Computed values

## Rb₂PdH₄(100) surface (I4/mmm, no. 139), slab thickness = 15.0 Å
AM05 results
VBM depth below vacuum: 4.25 eV

## K₂PdNiH₆(112̄0) surface (P3̄m1, no. 164), slab thickness = 5.6 Å
GAM results
VBM depth below vacuum: 2.15 eV

## BeCd₃Te₄(100) surface (I4̄2m, no. 121), slab thickness = 12.5 Å
r²SCAN results
VBM depth below vacuum: 5.66 eV

## Be₃ZnO₄(100) surface (I4̄2m, no. 121), slab thickness = 8.0 Å
r²SCAN results
VBM depth below vacuum: 6.98 eV

## scheelite-type scandium vanadate(001) surface, slab thickness = 5.3 Å
PBEsol+U results
VBM depth below vacuum: 7.81 eV

## UO₂F₂ (uranyl fluoride) (R3̄m, no. 166), two-dimensional (2D) nanosheet, 1L
LDA+SOC results
VBM depth below vacuum: 8.94 eV

## Ba2PbF6 (Immm), (100) surface, 6.4 Å film
HSE06 results
VBM depth below vacuum: 6.69 eV

## BaCu₂HfSe₄(001) surface (I222, no. 23), slab thickness = 8.5 Å
r²SCAN results
VBM depth below vacuum: 5.42 eV

## SrGaAlSe₄(101) surface (P4/nbm, no. 125), slab thickness = 9.6 Å
BEEF-vdW results
VBM depth below vacuum: 5.94 eV

## FePb₂C₆N₆ (P3̄, no. 147), two-dimensional (2D) nanosheet, thickness of 2 layers
r²SCAN results
VBM depth below vacuum: 4.55 eV

## TlMnCl₃ (thallium manganese chloride) (Pnma, no. 62), (010)-oriented surface, slab thickness = 7.5 Å
HSE06 results
VBM depth below vacuum: 7.20 eV

## IrSbS(100) surface (Pca2₁, no. 29), slab thickness = 9.0 Å
HSE06 results
VBM depth below vacuum: 5.20 eV

## MnSn₂O₂Cl₂ (C2/m, no. 12), two-dimensional (2D) nanosheet, thickness of 2 layers
r²SCAN results
remark: not the ground state
VBM depth below vacuum: 5.30 eV

## Pb₃CdSSe₃(010) surface (Cm, no. 8), slab thickness = 6.3 Å
HSE06 results
VBM depth below vacuum: 4.98 eV

## CdGePAs(010) surface (Cc, no. 9), slab thickness = 16.5 Å
r²SCAN results
VBM depth below vacuum: 5.35 eV

## Rb₂ZrBr₆(111) surface (Fm3̄m, no. 225), slab thickness = 18.4 Å
LDA results
VBM depth below vacuum: 6.51 eV

## RbRuF₆ (rubidium hexafluororuthenate(V)) (R3̄m, no. 166), (112̄0)-oriented surface, slab thickness = 7.8 Å
r²SCAN results
VBM depth below vacuum: 8.53 eV

## In₂Ga₃As₃Sb₂(010) surface (Cm, no. 8), slab thickness = 8.5 Å
r²SCAN results
VBM depth below vacuum: 4.96 eV

## NaSnF₂Cl(010) surface (P2₁/m, no. 11), slab thickness = 9.9 Å
LDA results
VBM depth below vacuum: 5.99 eV

## Mg2Cd3SSe4 (R3m), (11-20) surface, 8.4 Å film
LDA results
VBM depth below vacuum: 6.10 eV

## MgHgS₂, (010)-oriented film, thickness t ≈ 9 Å (ordered-cell indices), Pb substitution at the outermost Hg sites
PBEsol+U results
VBM depth below vacuum: 6.34 eV

## LiCaBi(001) surface (Pnma, no. 62), slab thickness = 12.6 Å
HSE06 results
VBM depth below vacuum: 2.94 eV

## Ca₂AsI(112̄0) surface (R3̄m, no. 166), slab thickness = 10.8 Å
AM05 results
VBM depth below vacuum: 3.49 eV

## Bi₂Sb₃GaTe₉ (Cm, no. 8), two-dimensional (2D) nanosheet, 1L
rVV10 results
remark: doubtful
VBM depth below vacuum: 5.21 eV